First-principles data

formula	space group	case	method	remark	result
CsTe	Pbam, orthorhombic	Bi-on-Te substitution (Bi_Te), 1 out of 16	MGGAC	-	net spin moment of the cell 1.011 μB; largest spin moment on one atom 0.344 μB
Zn2Cr3GaSe8	R-3m, rhombohedral	neutral Se vacancy (V_Se) (next to 2 Cr, 1 Ga and 1 Zn), 28-atom host supercell	GGA-PBEsol	not the ground state; doubtful: the moment doesn't fit the electron count, so bands are partly filled on this k-mesh	net spin moment of the cell 18.57 μB; largest spin moment on one atom 3.116 μB
CaZnAsH	R-3m, rhombohedral	neutral H vacancy (V_H), 56-atom host supercell	GGA-PBEsol	doubtful: the moment doesn't fit the electron count, so bands are partly filled on this k-mesh	net spin moment of the cell 0.750 μB; largest spin moment on one atom 0.080 μB
Ta2VO6	P42/mnm, tetragonal	Au-on-Ta substitution (Au_Ta), 1 out of 8	r²SCAN+D3(BJ)	not the ground state	net spin moment of the cell 8 μB; largest spin moment on one atom 1.668 μB
In3GaAl3N7	Cm, monoclinic	C-on-N substitution (C_N) (site 7 of 7), 1 out of 21	GGA-PBEsol	doubtful: the cell isn't fully relaxed	net spin moment of the cell 0.996 μB; largest spin moment on one atom 0.308 μB
WMoSSe2Te	P3m1	Sb substituting for Se (site 2 of 4), 1 in 12	rVV10	doubtful	net spin moment of the cell 0.455 μB; largest spin moment on one atom 0.058 μB
MgNi2O5	C2221, orthorhombic	neutral O vacancy (V_O) (next to 2 Mg and 2 Ni), 32-atom host supercell	HLE16	doubtful	net spin moment of the cell 0.115 μB; largest spin moment on one atom 1.413 μB
Ge2Bi2S2Te3	R3m, rhombohedral	P-on-S substitution (P_S) (next to 3 Bi), 1 out of 8	LDA	doubtful	net spin moment of the cell 0.105 μB; largest spin moment on one atom 0.020 μB
alpha-germanium(II) selenide	-	Mn-on-Ge substitution (Mn_Ge), 1 out of 16	r²SCAN+rVV10	-	net spin moment of the cell 5 μB; largest spin moment on one atom 4.416 μB
SrCuSeF	P4/nmm, tetragonal	Sb-on-Se substitution (Sb_Se), 1 out of 8	DD-r²SCANH	doubtful	net spin moment of the cell 1 μB
elpasolite Cs2NaBiF6	Fm-3m, cubic	neutral H in an interstitial position (H_i), 30-atom host supercell	LDA	-	net spin moment of the cell 1 μB; largest spin moment on one atom 0.602 μB
diiron trioxide	R-3c, rhombohedral	Ge-on-Fe substitution (Ge_Fe), 1 out of 16	HSE	-	net spin moment of the cell 70 μB; largest spin moment on one atom 4.143 μB